{"compound": "BeGe₂N₄Zn", "space_group": "I4̄", "method": "r²SCAN", "formation enthalpy [eV per atom]": -0.51}
{"compound": "double perovskite CrO₆OsSr₂", "space_group": "R3̄", "method": "r²SCAN", "formation enthalpy [eV per atom]": -2.43}
{"compound": "Pd₂SrZn₃", "space_group": "P6/mmm", "method": "r²SCAN", "formation enthalpy [eV per atom]": -0.56}
{"compound": "BaO₄SiSr", "space_group": "P2₁/m", "method": "r²SCAN", "formation enthalpy [eV per atom]": -3.23}